| compound | system | functional | remark | maximum energy along the proposed reaction path, relative to the adsorbed reactant [eV] | energy at the proposed path's maximum minus that of the non-interacting adsorbed products [eV] |
|---|---|---|---|---|---|
| surface reaction AlH(CH3)2(ads) → Al(CH3)2(ads) + H(ads) on Al/Ir-terminated IrAl(110) initially covered with PF3 at 2.9 per nm² | cell cross-section 1.02 nm^2 | rev-vdW-DF2 | this method missed its lab check on clean surfaces' barriers; a bond is so stretched that an adsorbate may be little more than its pieces; no saddle, as the path falls straight to the products | 0.16 | 0.40 |